optB88-vdW predicts that the La-Pd-Au compound LaPd₄Au (Cmmm) has a density of states within about 0.2 eV of the Fermi level of 0.486 states/eV per atom.

DFT-r2SCAN predicts that AsCa₂Cl (P4/mmm) has a lattice constant a of 4.226 Å, a lattice constant c of 5.752 Å, a density of 3.079 g/cm³ and a mean distance to the nearest neighbour of 2.876 Å.

DFT-r2SCAN predicts that ordered Na₀.₅Li₀.₅ScTe₂ (I4̄) has a computed band gap of 2.21 eV.

AM05 predicts that the lithium nickel telluride LiNiTe₂ (R3̄m) has a density of states within about 0.2 eV of the Fermi level of 0.698 states/eV per atom and a mean Fermi velocity of 4.625 10⁵ m/s.

PET-OMat-S (machine-learned potential) gives the lead magnesium sulfide Pb₂MgS₃ (P3̄m1) a shear modulus (Hill average) of 29.53 GPa, a Young's modulus (Hill average) of 75.60 GPa, an elastic constant C11 of 83.82 GPa, an elastic constant C12 of 36.08 GPa, an elastic constant C13 of 44.19 GPa and an elastic constant C33 of 103.8 GPa.

DFT (LDA) predicts that the cesium potassium niobium oxide Cs₂KNb₃O₉ (P3m1) (remark: doubtful: it includes the strain energy of another functional's geometry) has an energy of mixing from KNbO3 and CsNbO3 in the R3m structure of 15.05 meV/atom.

DFT-PBEsol predicts that Ba3Sr3P3I2Cl (Cm) (remark: doubtful) has an electron effective mass of 0.46 electron masses.

r²SCAN+rVV10 gives the vanadium tin platinum sulfide V₂SnPtS₈ (P3m1) a magnetic moment of 0.17 μB per atom.

r²SCAN+D3(BJ) gives AsBiCs₂LiNa₃ (Pm) (remark: doubtful) a static dielectric constant of 12.0.

DFT-HSE06 gives CuInO₃Sr₂Te (P4/nmm) a volume of 18.0 Å³ per atom.

rVV10 predicts that ordered GaSBr₀.₅I₀.₅ (Pmm2) (remark: doubtful) has a hole mass (harmonic mean over directions) of 0.477 m_e.

DFT-r2SCAN predicts that As (P3̄m1) has a density of states within about 0.4 eV of the Fermi level of 0.122 states/eV per atom.